{"compound": "amorphous SiO2 with 4.1 OH per nm²", "system": "1-hexene adsorbed, 1.45 nm² cell", "method": "r2SCAN+rVV10", "remark": "not checked against measurements; one patch of a glass that a learned potential made; the slab has a lower form", "molecular adsorption energy (negative if bound) [eV]": -0.80}
{"compound": "amorphous Si3N4 with 4.3 NH2 and 4.3 NH per nm²", "system": "ZrCl4 adsorbed, 1.16 nm² cell", "method": "r2SCAN+rVV10", "remark": "not checked against measurements; one patch of a glass that a learned potential made; the slab has a lower form", "molecular adsorption energy (negative if bound) [eV]": -2.08}
{"compound": "bare Ru(0001)", "system": "H2 adsorbed on a full inhibitor layer of HCOOH (bound by HCOOH → CHO2* + ½ H2; 7.6 per nm²), 1.57 nm² cell", "method": "rev-vdW-DF2//r2SCAN+rVV10", "remark": "r2SCAN+rVV10 missed its lab check on layers' densities and losses", "molecular adsorption energy (negative if bound) [eV]": -0.26}
{"compound": "amorphous HfO2 surface with an OH density of 6.7 nm⁻²", "system": "HfI4 adsorbed on a full inhibitor layer of aniline (bound by aniline + OH* → C6H6N* + H2O; 4.2 per nm²), less one molecule per cell,, surface cell area 1.19 nm²", "method": "rev-vdW-DF2//r2SCAN+rVV10", "remark": "not checked against measurements; one patch of a glass that a learned potential made", "molecular adsorption energy (negative if bound) [eV]": -0.55}
{"compound": "bare copper(111)", "system": "HfI4 adsorbed on a full inhibitor layer of acetic acid (bound by AcOH → C2H3O2* + ½ H2; 6.7 per nm²), surface cell area 1.48 nm²", "method": "optB88-vdW//r2SCAN+rVV10", "remark": "not checked against measurements", "molecular adsorption energy (negative if bound) [eV]": -0.58}
{"compound": "bare W(110)", "system": "HfCl4 adsorbed on a full inhibitor layer of methanethiol (bound by MeSH → CH3S* + ½ H2; 8.1 per nm²), less one molecule per cell,, 1.48 nm² cell", "method": "optB88-vdW//r2SCAN+rVV10", "remark": "not checked against measurements; the reference layer relaxed to a lower form", "molecular adsorption energy (negative if bound) [eV]": -0.53}
{"compound": "amorphous Al2O3 surface with an OH density of 7.2 nm⁻²", "system": "MoCl5 adsorbed on a full inhibitor layer of phenol (bound by phenol + OH* → C6H5O* + H2O; 3.6 per nm²), surface cell area 1.11 nm²", "method": "r2SCAN+rVV10", "remark": "not checked against measurements; one patch of a glass that a learned potential made; the slab has a lower form", "molecular adsorption energy (negative if bound) [eV]": -0.69}
{"compound": "bare Mo(110)", "system": "MoOF4 adsorbed on a full inhibitor layer of acetylacetone (enol) (bound by Hacac → C5H7O2* + ½ H2; 3.3 per nm²), less one molecule per cell,, 1.54 nm² cell", "method": "r2SCAN+rVV10", "remark": "not checked against measurements", "molecular adsorption energy (negative if bound) [eV]": -3.30}
{"compound": "OH-covered Cu2O(100) (5.6 bridging OH per nm²), a model for native Cu oxide", "system": "RuO4 adsorbed, surface cell area 1.43 nm²", "method": "r2SCAN+rVV10", "remark": "not checked against measurements; an electron probably moves on adsorption", "molecular adsorption energy (negative if bound) [eV]": -2.33}